formula & space group & method & result \\
\hline
CsV3O8 & P21/m & r2SCAN shifted to the HSE06 gap & long-wavelength index of refraction 2.11; optical dielectric constant 4.45; real refractive index (589 nm) 2.20; double refraction at long wavelengths 0.146; Δn at 589 nm 0.197; Abbe's number 15 \\
cesium thallium bromide (Cs5TlBr6) & C2/m & r2SCAN shifted to the HSE06 gap with spin–orbit coupling & long-wavelength index of refraction 1.71; optical dielectric constant 2.92; real refractive index (589 nm) 1.75; double refraction at long wavelengths 0.001; Δn at 589 nm 0.002; Abbe's number 26 \\
ZnAg2Ba2O2Se2 & Cmce & r2SCAN shifted to the HSE06 gap & long-wavelength index of refraction 2.45; optical dielectric constant 6.02; real refractive index (589 nm) 2.70; double refraction at long wavelengths 0.097; Δn at 589 nm 0.053; direct absorption edge (α = 1 μm⁻¹) 2.07 eV \\
cesium thallium ruthenium fluoride (Cs2TlRuF6) & Fm-3m & r2SCAN shifted to the HSE06 gap & long-wavelength index of refraction 1.66; optical dielectric constant 2.76; real refractive index (589 nm) 1.68; direct absorption edge (α = 1 μm⁻¹) 4.40 eV; theoretical absorption onset energy minus bandgap 1.70 eV; direct absorption edge (α = 10 μm⁻¹) 6.42 eV \\
NaCa2SbO & P4/mmm & r2SCAN shifted to the HSE06 gap & long-wavelength index of refraction 2.63; optical dielectric constant 6.92; real refractive index (589 nm) 2.88; double refraction at long wavelengths 0.271; Δn at 589 nm 0.167; direct absorption edge (α = 1 μm⁻¹) 1.38 eV \\
Bi2LaO4Cl & P4/mmm & r2SCAN shifted to the HSE06 gap & long-wavelength index of refraction 2.23; optical dielectric constant 4.97; real refractive index (589 nm) 2.32; double refraction at long wavelengths 0.121; Δn at 589 nm 0.127; direct absorption edge (α = 1 μm⁻¹) 2.88 eV \\
lead ytterbium oxide (Pb3Yb4O12) & P-1 & r2SCAN shifted to the HSE06 gap & long-wavelength index of refraction 2.17; optical dielectric constant 4.70; real refractive index (589 nm) 2.28; double refraction at long wavelengths 0.062; Δn at 589 nm 0.063; direct absorption edge (α = 1 μm⁻¹) 2.62 eV \\
sodium lithium uranium selenide (Na2LiUSe4) & Fmmm & r2SCAN shifted to the HSE06 gap & long-wavelength index of refraction 2.53; optical dielectric constant 6.38; real refractive index (589 nm) 2.92; double refraction at long wavelengths 0.230; Δn at 589 nm 0.235; direct absorption edge (α = 1 μm⁻¹) 1.85 eV \\
C24H31KN4O16 & P-1 & r2SCAN+rVV10 shifted to the HSE06 gap & long-wavelength index of refraction 1.74; optical dielectric constant 3.03; real refractive index (589 nm) 1.82; double refraction at long wavelengths 0.398; Δn at 589 nm 0.519; Abbe's number 10 \\
indium niobium fluoride (InNbF6) & Fm-3m & r2SCAN shifted to the HSE06 gap & long-wavelength index of refraction 1.49; optical dielectric constant 2.23; real refractive index (589 nm) 1.52; Abbe's number 27; direct absorption edge (α = 1 μm⁻¹) 4.10 eV; theoretical absorption onset energy minus bandgap 0.16 eV \\
Cs2LiIrC6N6 & Fm-3m & r2SCAN shifted to the HSE06 gap & long-wavelength index of refraction 1.69; optical dielectric constant 2.87; real refractive index (589 nm) 1.72; Abbe's number 43; direct absorption edge (α = 1 μm⁻¹) 7.11 eV; theoretical absorption onset energy minus bandgap 0.44 eV \\
scandium aluminum chromium oxide (ScAlCr2O6) & R3 & r2SCAN+U shifted to the HSE06 gap & long-wavelength index of refraction 2.06; optical dielectric constant 4.25; real refractive index (589 nm) 2.11; double refraction at long wavelengths 0.012; Δn at 589 nm 0.011; Abbe's number 31 \\
cadmium plutonium oxide (CdPuO4) & Cmmm & r2SCAN shifted to the HSE06 gap & long-wavelength index of refraction 2.45; optical dielectric constant 6.00; real refractive index (589 nm) 3.01; double refraction at long wavelengths 0.877; Δn at 589 nm 2.006; direct absorption edge (α = 1 μm⁻¹) 2.41 eV \\
C9H8N3O5SV & P2_1/m & r2SCAN+rVV10 shifted to the HSE06 gap & long-wavelength index of refraction 2.36; optical dielectric constant 5.58; double refraction at long wavelengths 1.368; Δn at 589 nm 1.729; direct absorption edge (α = 1 μm⁻¹) 1.41 eV; theoretical absorption onset energy minus bandgap 0.00 eV \\
lithium vanadium chloride (Li6VCl8) & Fm-3m & r2SCAN+U shifted to the HSE06 gap & long-wavelength index of refraction 1.71; optical dielectric constant 2.94; real refractive index (589 nm) 1.73; Abbe's number 53; direct absorption edge (α = 1 μm⁻¹) 5.66 eV; theoretical absorption onset energy minus bandgap 1.14 eV \\
cesium bismuth cadmium chloride (CsBiCdCl6) & P312 & r2SCAN+rVV10 shifted to the HSE06 gap & long-wavelength index of refraction 1.78; optical dielectric constant 3.18; real refractive index (589 nm) 1.83; double refraction at long wavelengths 0.017; Δn at 589 nm 0.020; Abbe's number 24 \\